GGA-PBE run on MgCd2ZnSO3 (Pm, #6) finished: K0 = 77 GPa
MACE-MPA-0 (machine-learned potential) run on SbAsTa2O8 (P1, #1) finished: K0 = 77 GPa
SevenNet-l3i5 (machine-learned potential) run on Fe2Pd3Pt3 (Fmm2, #42) finished: K0 = 217 GPa
rigid-ion Morse (force field) run on MgSiO3 (R32) finished: K0 = 215 GPa [expt.: MgSiO3 (perovskite (GdFeO3 type), Pnma): bulk modulus = 246.4 GPa (Hill average)]
PET-OMat-S (machine-learned potential) run on AlN (F-43m) finished: K0 = 190 GPa [expt.: AlN (wurtzite, P63mc): bulk modulus = 202 GPa]
DFT-LDA run on Y3Sc5N8 (Cmm2) finished: K0 = 205 GPa
MACE-MPA-0 (machine-learned potential) run on Sr2HfSnO6 (C2/m) finished: K0 = 150 GPa
PET-OMat-S (machine-learned potential) run on In2CTe (R3m, #160) finished: K0 = 44 GPa